Calculations on KNa3AgF5 [R3m] with r2SCAN+U yield a volume of 14.7 Å³ per atom.

Calculations on RbVSe2 [P-1] with r2SCAN+rVV10 yield a magnetic moment per atom of 0.00 Bohr magnetons per atom.

With r2SCAN, we obtain for ZrZnAl2 [P42/mmc] a calculated Eg of 0.00 eV.

Calculations on NbCo4Pt5 [Pmmm] with PBE with spin-orbit coupling in second variation yield a magnetocrystalline anisotropy energy density K calculated with PBE of 0.29 MJ/m³, a MCA energy per magnetic site calculated with the PBE functional of 0.063 meV and a PBE orbital magnetic moment of the most magnetic atom of 0.154 μ_B.

Calculations on EuCo2Si2 [I4/mmm] with PBE yield a magnetic moment per atom of 0.00 Bohr magnetons per atom.

Calculations on CaNi3 [R-3m] with PBEsol yield a volume of 13.9 Å³ per atom.

Calculations on KNaThF6 [P3] with HSE06 yield a calculated Eg of 8.95 eV.

With PBE0, we obtain for K2LiInF6 [R3] a formation enthalpy of -2.81 eV per atom.

With r2SCAN, we obtain for cotunnite-type EuCl2 a density ρ of 4.90 g/cm³ and a cohesive energy of the solid of 4.34 eV per atom. In the lab, it shows a density of 4.9 g/cm³ (PbCl2 type, 298 K, X-ray diffraction).

Calculations on Ba2PbThO6 [Fm-3m] with r2SCAN yield a density ρ of 7.77 g/cm³, an energy relative to competing phases of 52 meV atom⁻¹ and a cohesive energy of the solid of 5.75 eV per atom.

With optB86b-vdW, we obtain for InOCl [Pmmn] a layer exfoliation energy of 15.6 meV/Å^2, an ionisation energy of a free-standing layer of 7.83 eV, an isolated-layer net areal moment density m/A of 0 μB per nm², a calculated minimum vertical gap of the isolated monolayer minus its band gap of 0.22 eV and a calculated band gap shift of the free-standing single layer relative to the bulk of 0.31 eV.

With r2SCAN+D4, we obtain for WO3 [I23] a density ρ of 7.32 g/cm³. As measured, WO3 (P21/c) has a density of 7.16 g/cm³.